| formula | space group | theory | remark | Zn3Al2Si3N8–Mg3Al2Si3N8 mixing energy (Pm endmembers as reference) [meV per atom] |
|---|---|---|---|---|
| Mg2ZnAl2Si3N8 | Pm | PBE+D3 | doubtful: it includes the strain energy of another functional's geometry | -1.566 |